DFT results

crystal, space group, theory, result
LuNi2Pb, Fm-3m, "PBEsol, Reuss's bound at 300 K", Reuss-averaged bulk modulus at 300 K (PBEsol) 112.3 GPa
Cu2ZnSiTe4, Pm, r2SCAN+rVV10, heat of formation -0.2 eV atom⁻¹